First-principles data

Calculations on the CrLa₂O₆Zn (112̄0) surface (R3̄) (slab thickness = 5.5 Å) with DFT-PBEsol yield an E_vac − E_VBM of 4.0 eV.
With rMS-RPBEl, we obtain for the (010) surface of LiVF4 (Cmmm) (10.0 Å film) an E_vac − E_VBM of 5.4 eV.
Calculations on the Ca₅S₆Sr (010) surface (C2/m) (slab thickness = 18.1 Å) with rev-vdW-DF2 yield an E_vac − E_VBM of 4.7 eV.
With PBEsol+D3, we obtain for a (100) slab of AlBaGaTe₄ (roughly 8 angstroms thick, using the ordered phase's crystallographic axes, outermost tellurium atoms replaced by selenium) an E_vac − E_VBM of 5.4 eV.
With OFR2, we obtain for the AgFSrTe (100) surface (P4/nmm) (slab thickness = 10.7 Å) an E_vac − E_VBM of 3.3 eV.
Calculations on the (010) surface of CaMnF6 (C2/m) (8.6 Å film) with DFT (r2SCAN) yield an E_vac − E_VBM of 8.0 eV.
Calculations on the (100) surface of EuFCl (P4/nmm) (8.0 Å film) with DFT-PBEsol yield an E_vac − E_VBM of 2.1 eV.
Calculations on the Ga₂InN₅Sc₂ (010) surface (C2/m) (slab thickness = 9.0 Å) with DFT-PBEsol yield an E_vac − E_VBM of 4.4 eV.
With DFT (r2SCAN), we obtain for the (10-10) surface of Pb4Cd2Se5Te (P-3m1) (11.0 Å film) an E_vac − E_VBM of 5.3 eV.
With hybrid DFT (HSE06), we obtain for the Pb₃S₂Se₂Sn (110) surface (P4/mmm) (slab thickness = 14.9 Å) an E_vac − E_VBM of 4.2 eV.
Calculations on the AsF₂OSbSr₂Ti₂ (100) surface (I4mm) (slab thickness = 4.0 Å) with DFT-PBEsol yield an E_vac − E_VBM of 3.3 eV.
With DFT (r2SCAN), we obtain for the S₂SnSr (010) surface (Cm) (slab thickness = 8.8 Å) an E_vac − E_VBM of 3.7 eV.